Computed values

Q: What does PBEsol give for Ba1 Er2 O5 Pd1 (space group Immm, orthorhombic)?
A: The density of states within about 0.2 eV of the Fermi level is 1.164 states/eV per atom, the spin polarisation near the Fermi level is -79.58 % and the largest spin moment on one atom is 2.673 μB.

Q: What does r²SCAN+D3(BJ) give for Ba3 N1 (space group Cmme, orthorhombic)?
A: The density of states within about 0.2 eV of the Fermi level is 1.043 states/eV per atom.

As measured, Al1 Rh1 U1 (P-62m) has an ordered moment of 0.94 μB (ZrNiAl type, for U, polarized neutron diffraction).
Task: estimate the N12 result for Al1 Rh1 U1 (space group P-62m, hexagonal).
Answer: density of states within about 0.2 eV of the Fermi level 1.679 states/eV per atom, spin polarisation near the Fermi level 54.22 % and largest spin moment on one atom 1.929 μB

Task: estimate the vdW-DF-C09 result for Ca1 Cu1 Se4 Zn2 (space group I-42m, tetragonal) (remark: doubtful: the average over energy may be far from the value at the Fermi level itself, and can even change the other way).
Answer: density of states within about 0.2 eV of the Fermi level 0.968 states/eV per atom

Q: What does rMS-RPBEl give for GdCr2Ge2 (space group I4/mmm)?
A: The density of states within about 0.2 eV of the Fermi level is 0.423 states/eV per atom, the spin polarisation near the Fermi level is -15.71 % and the largest spin moment on one atom is 6.889 μB.

Q: What does SCAN give for CaPdCuGa2 (space group I-4m2) (at 2.5 GPa)?
A: The density of states within about 0.2 eV of the Fermi level is 0.444 states/eV per atom.

Q: What does vdW-DF-cx give for Co1 Ga5 Y1 (space group P4/mmm, tetragonal)?
A: The density of states within about 0.2 eV of the Fermi level is 0.274 states/eV per atom.

Task: estimate the LDA result for Mn1 Ni6 (space group C2/m, monoclinic).
Answer: density of states within about 0.2 eV of the Fermi level 1.719 states/eV per atom, spin polarisation near the Fermi level -17.13 % and largest spin moment on one atom 2.053 μB

Task: estimate the HSE06 result for Ti4GaC2S (space group P-6m2).
Answer: density of states within about 0.2 eV of the Fermi level 0.196 states/eV per atom

Task: estimate the r2SCAN result for 2H-NbS2 (space group P63/mmc, hexagonal).
Answer: density of states within about 0.2 eV of the Fermi level 0.891 states/eV per atom

Q: What does r2SCAN give for P1 Sc5 Se4 (space group I4/m, tetragonal)?
A: The density of states within about 0.2 eV of the Fermi level is 0.468 states/eV per atom.

Q: What does r2SCAN give for C1 Pb1 Si1 Sn1 (space group Pmm2, orthorhombic) (fixed GeSiCSn cell)?
A: The density of states within about 0.2 eV of the Fermi level is 0.194 states/eV per atom.

Q: What does rVV10 give for Mn1 Se4 Si1 (space group C2/m, monoclinic) (+1% (100) biaxial strain, out-of-plane dimension fixed)?
A: The density of states within about 0.2 eV of the Fermi level is 0.233 states/eV per atom, the spin polarisation near the Fermi level is -13.22 %, the largest spin moment on one atom is 2.876 μB, the energy relative to the unstrained cell is 1.938 meV/atom and the mean in-plane stress, positive in tension is 1.435 GPa.

Q: What does v2-sregTM give for B2 Pt2 Y1 (space group Fddd, orthorhombic)?
A: The density of states within about 0.2 eV of the Fermi level is 0.408 states/eV per atom.

Q: What does AM05 give for Br5 I1 Mo1 Tl2 (space group I4mm, tetragonal)?
A: The density of states within about 0.2 eV of the Fermi level is 0.597 states/eV per atom, the spin polarisation near the Fermi level is 100 % and the largest spin moment on one atom is 1.700 μB.

Task: estimate the PBEsol result for Hf2FeAl (space group P4/mmm).
Answer: density of states within about 0.2 eV of the Fermi level 0.614 states/eV per atom, spin polarisation near the Fermi level 51.37 %, shear modulus (Hill average) 42.06 GPa, Young's modulus (Hill average) 114.3 GPa, elastic constant C11 212.1 GPa and elastic constant C12 87.93 GPa

Q: What does PBEsol give for Mn2Al3Ga3 (space group C222) (+2.4% biaxial strain in the (001) plane)?
A: The density of states within about 0.2 eV of the Fermi level is 0.357 states/eV per atom, the spin polarisation near the Fermi level is 59.98 %, the largest spin moment on one atom is 2.088 μB and the mean in-plane stress, positive in tension is 5.029 GPa.

Task: estimate the r2SCAN result for Hg1 Pb2 Sn1 Te4 (space group P2/m, monoclinic).
Answer: density of states within about 0.2 eV of the Fermi level 0.220 states/eV per atom

Task: estimate the rev-vdW-DF2 result for C1 Nb2 Se2 (space group R-3m, rhombohedral) (+2% isotropic strain within the (0001) plane) (remark: doubtful: the average over energy may be far from the value at the Fermi level itself, and can even change the other way).
Answer: density of states within about 0.2 eV of the Fermi level 0.252 states/eV per atom

Q: What does SOGGA give for Mn1 Ni3 S4 (space group P-43m, cubic)?
A: The density of states within about 0.2 eV of the Fermi level is 0.526 states/eV per atom.

Q: What does HSE06 give for RhCu4Al5 (space group C2/m) (+4.5% biaxial strain in the (010) plane)?
A: The density of states within about 0.2 eV of the Fermi level is 0.237 states/eV per atom, the energy relative to the unstrained cell is 38.05 meV/atom and the mean in-plane stress, positive in tension is 8.342 GPa.

Q: What does LDA give for La2 N2 Te2 Ti1 (space group I4/mmm, tetragonal)?
A: The density of states within about 0.2 eV of the Fermi level is 0.051 states/eV per atom.

Q: What does BEEF-vdW give for Co2 Fe1 Ni2 Pt4 (space group Cm, monoclinic)?
A: The density of states within about 0.2 eV of the Fermi level is 1.000 states/eV per atom, the spin polarisation near the Fermi level is -56.72 % and the largest spin moment on one atom is 2.944 μB.

Task: estimate the PBEsol result for Sc2SbS (space group R-3m).
Answer: density of states within about 0.2 eV of the Fermi level 0.476 states/eV per atom, mean Fermi velocity 4.705 10⁵ m/s, shear modulus (Hill average) 50.16 GPa, Young's modulus (Hill average) 126.3 GPa, elastic constant C11 142.0 GPa and elastic constant C12 43.26 GPa